formula  system  method  remark  result
4H-silicon carbide  defect pair of an As atom occupying a Si lattice site and a Mg atom occupying a Si lattice site, 4H polytype, charge 0, spin 1/2, on the quasi-cubic site of Si and the quasi-cubic site of Si, about C1 symmetry, nucleus: C with 3 Si at 1.85 to 1.87 Å and 1 Mg at 2.17 Å, with the most spin  PBEsol on HSE06 geometries  -  isotropic ¹³C hyperfine coupling a 26.0 MHz; axial ¹³C hyperfine coupling b (A∥ = a + 2b) 34.8 MHz; net spin on the atom (in its Voronoi cell) 0.374 electrons
diamond (carbon)  defect pair of N on a lattice site and Si on a lattice site, charge 0, spin 1/2, about Cs symmetry, nucleus: C with 3 C at 1.48 to 1.49 Å, with the most spin  r²SCAN on HSE06 geometries  in a test radical the isotropic part was over 25% off the all-electron value  isotropic ¹³C hyperfine coupling a 222 MHz; axial ¹³C hyperfine coupling b (A∥ = a + 2b) 71.9 MHz